r2SCAN gives Pt at the Mg position in magnesium oxide [Fm-3m, cubic] (net charge +2 e) a diagonal element of the isotropic on-site force-constant matrix of Pt of 43.9 eV/Å².

HSE06 predicts that Pt on C's site in 3C-SiC [F-43m] (charge +1, 1 unpaired electron) (remark: from a small supercell, whose images affect the defect strongly) has a Pt self-force constant along the softest principal axis of 20.7 eV/Å², a Pt self-force constant in the principal direction of intermediate stiffness of 20.7 eV/Å² and an on-site force constant of Pt along the stiffest direction of 25.6 eV/Å².